First-principles data

MoWPt4 (C2/m)
functional: TM
remark: doubtful: it includes the strain energy of another functional's geometry
mixing enthalpy with respect to Immm WPt<sub>2</sub> and Immm MoPt<sub>2</sub>: -1.769 meV atom⁻¹